Simulation summary

According to r²SCAN, interstitial O in amorphous InGaZnO4 (cooled at 270 K/ps) (at a site where it rests at charge 0 as a peroxide ion, with O bonded to Ga at 1.98 Å, Ga at 2.12 Å, and O bonded to In at 2.09 Å, In at 2.22 Å, Fermi level at the conduction band minimum, against ½O2) (remark: a learned potential made the glass; not checked against measurements, and a related check on crystals missed; one site in one model; includes a lasting rearrangement of the glass) has a formation energy of the defect in the -2 charge state of -1.58 eV.
According to RPBE//rev-vdW-DF2, CHCCHCC on Ir(100) (remark: the same calculation in rev-vdW-DF2 missed its lab check) has an E_form using CH4 gas and H2 gas as references of 6.76 eV.
According to RPBE//rev-vdW-DF2, CH3C(CH)NH2 adsorbed on Co/Si-terminated CoSi2(110) (remark: the same calculation in rev-vdW-DF2 missed its lab check) has a formation energy referenced to gas-phase CH4, NH3 and H2 of 3.40 eV.
According to r²SCAN, a-In-Si-O (In:Si = 5:1) containing an H_i defect (mean over sites, Fermi level at the conduction band minimum, against ½H2) (remark: a learned potential made the glass; not checked against measurements) has a formation energy of the defect in the +1 charge state of -1.11 eV and a formation energy E_f of the -1 charge state (-1 state restricted to the hydride) of 1.33 eV.
At the optB88-vdW//rev-vdW-DF2 level, CH3CH2CHC adsorbed on Al/Cu-terminated η2-CuAl(001) (axes b < c < a) (remark: the same calculation in rev-vdW-DF2 missed its lab check) shows an E_form using CH4 gas and H2 gas as references of 3.86 eV.
According to optB88-vdW//rev-vdW-DF2, nickel cyclo[C(CHCH3)CHCHCHCH] species on Al-terminated NiAl(100) (remark: the same calculation in rev-vdW-DF2 missed its lab check) has a formation energy with Ni(s), CH4(g) and H2(g) as reference states of 4.69 eV.
According to rev-vdW-DF2, CH3CH2CH2C on Rh(100) (remark: this method missed its lab check) has an E_form using CH4 gas and H2 gas as references of 1.82 eV.
At the HSE06 level, a near-interface Ge vacancy in SiO2/Si0.75Ge0.25(110) (Si0.75Ge0.25 pseudomorphic to Si) (4.6 Å into the Si0.75Ge0.25 from interface 2, at a site bonded to 4 Si, Fermi level at the VBM of Si0.75Ge0.25, against Ge) (remark: one site in one model; a nearby site is lower; a lower state of another sort isn't counted; includes a wider rearrangement of the stack; the carrier is trapped on other atoms nearby; its rebonding leaves an atom further out short of a bond; not checked against measurements) shows a formation energy, charge state -1 of 5.45 eV.
At the r²SCAN+rVV10//rev-vdW-DF2 level, CH3O adsorbed on Ru(0001) with an Cl precoverage of 5.9 nm⁻² (1.02 nm² cell) (remark: the same calculation in rev-vdW-DF2 missed its lab check on clean surfaces) shows a formation energy referenced to gas-phase CH4, H2O and H2 of 0.78 eV and a change in adsorption energy relative to the clean surface (positive = weaker binding) of 0.46 eV.
At the HISS level, interstitial O near the a-HfO2/a-In2O3 interface (1.1 Å into the amorphous In2O3 from interface 2, bonded to 2 In + 1 O at charge +2, bonded to 1 Hf + 3 In at charge -2, Fermi level at the VBM of amorphous In2O3, against O2 molecules) (remark: one site in one model; includes a wider rearrangement of the stack; the defect moves or rebonds away from this site; not converged with the cell's size; not checked against measurements) shows a formation energy, charge state 0 of 0.18 eV and a formation energy, charge state -1 of 3.27 eV.
At the RPBE//rev-vdW-DF2 level, SiFI2 adsorbed on Mo/Si-terminated tetragonal MoSi2(110) (remark: the same calculation in rev-vdW-DF2 missed its lab check) shows an E_form using HF, SiH4, HI and H2 gases as references of -3.70 eV.
At the HSE06 level, interstitial O near the polar-face SiO2/4H-SiC interfaces, model 3 (2.8 Å into the amorphous SiO2 from interface 1, the Si face, (0001), of 4H-SiC against SiO2, bonded to 2 Si at charge 0, bonded to 2 Si at charge -2, Fermi level at the VBM of 4H-SiC, against O2 molecules) (remark: one site in one model; the defect moves or rebonds away from this site; not checked against measurements) shows a formation energy, charge state 0 of 1.66 eV.
At the rev-vdW-DF2 level, SiH3SiH2SiH2 adsorbed on Si-terminated Mo3Si(110) precovered with 7.4 Br per nm² (1.35 nm² cell) (remark: this method missed its lab check on clean surfaces) shows an E_form using SiH4 gas and H2 gas as references of 0.14 eV.
According to r²SCAN+rVV10//rev-vdW-DF2, Si adatom on Mo(110) precovered with 11.4 Si atoms per nm² (1.75 nm² cell) (remark: the same calculation in rev-vdW-DF2 missed its lab check on clean surfaces) has an E_form using SiH4 gas and H2 gas as references of -0.94 eV.
At the RPBE//rev-vdW-DF2 level, O adatom on Ni/Si-terminated NiSi(111) with 8.6 CO per nm² preadsorbed (1.16 nm² cell) (remark: the same calculation in rev-vdW-DF2 missed its lab check on clean surfaces; the surface itself rearranges; the layer rearranges into a higher form than its reference, and a lower one may exist) shows an E_form using H2O gas and H2 gas as references of -0.51 eV and a change in adsorption energy relative to the clean surface (positive = weaker binding) of 0.40 eV.
According to rev-vdW-DF2, SiH2Cl adsorbate on RhSi(011) in the MnP structure type (axis setting b < a < c), Si-terminated and precovered with 8.8 Cl atoms per nm² (1.58 nm² cell) (remark: this method missed its lab check on clean surfaces; the layer rearranges into a higher form than its reference, and a lower one may exist; an adsorbed state may be short-lived) has a formation energy referenced to gas-phase SiH4, HCl and H2 of -1.51 eV and a change in adsorption energy relative to the clean surface (positive = weaker binding) of 0.65 eV.
According to DD-PBE0, H_O (one H in an O vacancy) in amorphous In2O3, modelled in 150-atom cells (mean over sites, Fermi level at the conduction band minimum, against ½O2 and ½H2) (remark: a learned potential made the glass; not checked against measurements; some of its traps are shallow in r2SCAN, and may ionise in a larger cell) has a formation energy of the defect in the -1 charge state of 4.77 eV.
According to r²SCAN, interstitial O near the a-Al2O3/a-InGa3Zn2O8 interface (0.9 Å into the amorphous InGa3Zn2O8 from interface 2, bonded to 1 Al + 1 Ga + 1 O at charge +2, bonded to 1 Ga + 1 In + 1 Zn at charge -2, Fermi level at the VBM of amorphous InGa3Zn2O8, against O2 molecules) (remark: one site in one model; the defect moves or rebonds away from this site; not checked against measurements) has a formation energy, charge state +1 of 0.94 eV.
According to HSE06, Ga vacancy near the interface of coherently strained In0.5Ga0.5As on InP(001) (8.1 Å into the In0.5Ga0.5As from interface 1, at a site bonded to 4 As, Fermi level at the VBM of In0.5Ga0.5As, against α-Ga) (remark: one site in one model; the defect moves or rebonds away from this site; a hybrid's energy for a metal is a doubtful reference; not checked against measurements) has a formation energy, charge state +3 of 3.03 eV, a formation energy, charge state +2 of 3.18 eV and a formation energy, charge state 0 of 3.57 eV.
At the RPBE//rev-vdW-DF2 level, AlHCl adsorbed on Al/Cu-terminated θ-CuAl2(101) (remark: the same calculation in rev-vdW-DF2 missed its lab check) shows a formation energy relative to Al(s) and HCl(g) of -1.26 eV.
At the HSE06 level, interstitial H near the interface of amorphous Al2O3 on bixbyite In2O3(001) (2.6 Å into the bixbyite In2O3 from interface 2, bonded to 1 O at charge +1, bonded to 1 Al + 1 In at charge -1, Fermi level at the VBM of bixbyite In2O3, against H2 molecules) (remark: one site in one model; not checked against measurements) shows a formation energy, charge state +1 of -2.75 eV and a formation energy, charge state 0 of 2.65 eV.
At the HSE06 level, interstitial H in the GeO2/Ge(110) interface region (1.3 Å into the amorphous GeO2 from interface 2, bonded to 1 O at charge +1, bonded to 1 O at charge -1, Fermi level at the VBM of Ge, against H2 molecules) (remark: one site in one model; its rebonding leaves an atom further out short of a bond; the H stays a proton, with its electrons on the stack's own atoms; not checked against measurements) shows a formation energy, charge state 0 of 0.77 eV.
According to HISS, interstitial-type O defect near the interface of an orthorhombic Hf0.5Zr0.5O2(100) layer on non-crystalline SiO2 (1.3 Å into the amorphous SiO2 from interface 1, bonded to 1 O + 1 Si at charge 0, bonded to 1 Hf + 1 Si at charge -2, Fermi level at the VBM of orthorhombic Hf0.5Zr0.5O2, against O2 molecules) (remark: one site in one model; not checked against measurements) has a formation energy, charge state 0 of 0.84 eV, a formation energy, charge state -1 of 4.31 eV and a formation energy, charge state -2 of 6.48 eV.
According to r²SCAN+rVV10//rev-vdW-DF2, TaF adsorbed on F-precovered (8.6 nm⁻²) Al-terminated Al3Ta(110) (1.4 nm² cell) (remark: the same calculation in rev-vdW-DF2 missed its lab check on clean surfaces; the surface itself rearranges; the layer rearranges into a higher form than its reference, and a lower one may exist) has a formation energy with Ta(s), HF(g) and H2(g) as reference states of 0.36 eV and a change in adsorption energy relative to the clean surface (positive = weaker binding) of 0.59 eV.
At the r²SCAN+rVV10//rev-vdW-DF2 level, Al(Me-amd) adsorbed on Al/Ru-terminated RuAl(110) (Me-amd: N,N'-dimethylacetamidinate) (remark: the same calculation in rev-vdW-DF2 missed its lab check; the slab's lower magnetic state isn't used) shows a formation energy taking Al(s), CH4(g), NH3(g) and H2(g) as the reference states of 2.12 eV.
According to RPBE//rev-vdW-DF2, cyclo[CCHCHCHCH] adsorbed on Pt(111) (remark: the same calculation in rev-vdW-DF2 missed its lab check) has an E_form using CH4 gas and H2 gas as references of 7.11 eV.
At the r²SCAN+rVV10//rev-vdW-DF2 level, Zr(CH3O) adsorbed on Si-terminated ZrSi2(021) (axes c < a < b) (remark: the same calculation in rev-vdW-DF2 missed its lab check) shows a formation energy taking Zr(s), CH4(g), H2O(g) and H2(g) as the reference states of -1.43 eV.
According to HSE06 (relaxed in HSE06), interstitial O in amorphous Ga-Zn oxide (Ga:Zn = 1:2) (at a site where it rests at charge 0 as a peroxide ion, with O bonded to Ga at 1.86 Å, Zn at 2.09 Å, and O bonded to Zn at 1.91 Å, Zn at 2.12 Å, Fermi level at the conduction band minimum, against ½O2) (remark: a learned potential made the glass; not checked against measurements, and a related check on crystals missed; one site in one model; includes a lasting rearrangement of the glass; a lower form of another sort isn't counted) has a formation energy of the defect in the -1 charge state of 0.13 eV.
At the HSE06+D3(BJ) level, an O vacancy near the interface of amorphous Al2O3 on single-layer WSe2 (3.8 Å into the amorphous Al2O3 from interface 2, at a site bonded to 3 Al, Fermi level at the VBM of monolayer WSe2, against O2 molecules) (remark: one site in one model; not converged with the cell's size; a lower structure may be missing; not checked against measurements) shows a formation energy, charge state +2 of 2.62 eV.
At the HSE06 level, an oxygen vacancy near the a-SiO2/β-Ga2O3(-201) interface (1.0 Å into the β-Ga2O3 from interface 1, at a site bonded to 3 Ga, Fermi level at the VBM of β-Ga2O3, against O2 molecules) (remark: one site in one model; not checked against measurements) shows a formation energy, charge state +2 of -0.66 eV, a formation energy, charge state +1 of 1.97 eV and a formation energy, charge state 0 of 4.24 eV.
At the RPBE//rev-vdW-DF2 level, NbCp adsorbed on Si-terminated NbSi2(10-12) precovered with 15.6 Si per nm² (1.53 nm² cell) (remark: the same calculation in rev-vdW-DF2 missed its lab check on clean surfaces; the layer is metastable) shows a formation energy with Nb(s), CH4(g) and H2(g) as reference states of 5.11 eV and a change in adsorption energy relative to the clean surface (positive = weaker binding) of 0.73 eV.
According to r²SCAN+rVV10//rev-vdW-DF2, surface-bound SiH2OCH3 on (210)-oriented HfSi (silicon termination, axial lengths b < c < a) (remark: the same calculation in rev-vdW-DF2 missed its lab check) has an E_form using CH4, H2O, SiH4 and H2 gases as references of -1.05 eV.